Task: estimate the DFT-r2SCAN result for RbZn2HP2O8 (P-1).
Answer: r2SCAN gap without the coupling 4.66 eV